DFT results

compound & symmetry & system & functional & remark & result \\
\hline
CaCu$_{2}$Al(10$\bar{1}$0) slab & P6$_{3}$/mmc & film 10.9 angstroms in thickness & PBEsol & doubtful & density of states within about 0.2 eV of the Fermi level 0.452 states/eV per atom \\
CdHgZnSe3 & Cm & (010) surface, 4.2 Å film & optB86b-vdW & doubtful: it includes the strain energy of another functional's geometry & surface energy 0.34 J/m² \\
Y$_{2}$C(11$\bar{2}$0) slab & P$\bar{3}$m1 & film 8.9 angstroms in thickness & PBEsol & - & density of states within about 0.2 eV of the Fermi level 0.848 states/eV per atom \\
Y$_{2}$Hf$_{2}$N$_{3}$(001) slab & C2/m & film 5.5 angstroms in thickness & HSE06 & - & density of states within about 0.2 eV of the Fermi level 0.510 states/eV per atom \\
La5NS4 & C2/m & - & HSE06 & - & density of states within about 0.4 eV of the Fermi level 0.345 states/eV per atom \\
Ti$_{2}$MoAl$_{8}$Ni & P3m1 & - & PET-OMat-S (machine-learned potential) & - & shear modulus (Hill average) 69.31 GPa; Young's modulus (Hill average) 174.3 GPa; elastic constant C11 221.4 GPa; elastic constant C12 60.33 GPa; elastic constant C13 69.32 GPa; elastic constant C33 240.1 GPa \\
HfCoNi$_{4}$ & F$\bar{4}$3m & neutral Vac$_{\mathrm{Hf}}$ defect, 24 atoms per supercell, pure elements as reference & mBEEF & doubtful: it includes the strain energy of another functional's geometry & formation energy 5.93 eV \\
Fr$_{2}$ScAgCl$_{6}$ & I4/mmm & O$_{\mathrm{Cl}}$ defect, 1/18 substitution & r2SCAN & - & net spin moment of the cell 1 μB; largest spin moment on one atom 0.197 μB \\
Mg$_{4}$LaCu & P$\bar{6}$2m & - & LDA & - & density of states within about 0.4 eV of the Fermi level 0.678 states/eV per atom \\
Zr2PdSb3 & P-4m2 & neutral Sb vacancy (5-fold site), 24-atom cell & PBEsol & - & density of states within about 0.4 eV of the Fermi level 0.601 states/eV per atom \\
Hf$_{4}$AlGe$_{7}$ & C2 & - & r2SCAN & - & lattice constant a 5.339 Å; lattice constant b 5.338 Å; lattice constant c 15.11 Å \\
6R-TaS$_{2}$ & - & As$_{\mathrm{Ta}}$ defect (site 2 of 2), 1/8 substitution & r2SCAN+D3(BJ) & - & density of states within about 0.4 eV of the Fermi level 0.323 states/eV per atom \\
VSe$_{2}$H & - & neutral Va$_{\mathrm{H}}$ defect in a sheet, calculated in a cell of 48 atoms & r2SCAN & - & ionization energy 5.78 eV \\
Ta$_{5}$Nb$_{2}$MoC$_{8}$ & C2/m & neutral B$_{\mathrm{i}}$ defect, calculated in a cell of 32 atoms & HSE06 & - & density of states within about 0.4 eV of the Fermi level 0.238 states/eV per atom \\
Sr$_{2}$Pt$_{4}$AlSi$_{3}$ & C222 & Eu$_{\mathrm{Sr}}$ defect, 1/6 substitution & BEEF-vdW & doubtful: it includes the strain energy of another functional's geometry & substitution energy -0.32 eV \\
Pt$_{7}$Cu & Fm$\bar{3}$m & Pb$_{\mathrm{Pt}}$ defect (next to 2 Cu and 10 Pt), 3.57% Pb doping & PBEsol & - & density of states within about 0.4 eV of the Fermi level 1.081 states/eV per atom \\